First-principles data

Formula	Case	Theory	Remark	Result
elementary step H$_{2}$O* + I* → HI* + OH* on Co/Si-terminated CoSi$_{2}$(110)	-	rev-vdW-DF2	-	O–H distance in the transition state, breaking bond 1.87 angstrom; r(H···I) of the newly forming bond in the transition structure 1.67 angstrom; modulus of the imaginary harmonic frequency of the transition structure on a rigid slab 77 cm-1; net charge on the adsorbate at the saddle point (Bader partitioning) -0.66 e; E$_{ZPE}$(TS) − E$_{ZPE}$(IS) -0.14 eV
HCOOH* → HCOO* + H* on Rh(211) at a MeCp precoverage of 1.7 nm⁻²	surface cell area 1.78 nm²	rev-vdW-DF2	the layer has a lower arrangement that the search missed	O–H distance in the transition state, breaking bond 1.43 angstrom; modulus of the imaginary harmonic frequency of the transition structure on a rigid slab 666 cm-1; net charge on the adsorbate at the saddle point (Bader partitioning) -0.35 e; E$_{ZPE}$(TS) − E$_{ZPE}$(IS) -0.19 eV
surface step H$_{2}$O$_{2}$* + Cl* → OOH* + HCl* on an Mo(110) slab carrying 8.9 preadsorbed Cl atoms per nm²	surface cell area 1.12 nm²	rev-vdW-DF2	the saddle has no imaginary mode on a rigid slab; the layer rearranges into a higher form than its reference, and a lower one may exist; a reactant or product has no intact minimum	O–H distance in the transition state, breaking bond 1.09 angstrom; r(H···Cl) of the newly forming bond in the transition structure 1.67 angstrom; net charge on the adsorbate at the saddle point (Bader partitioning) -0.70 e; E$_{ZPE}$(TS) − E$_{ZPE}$(IS) -0.07 eV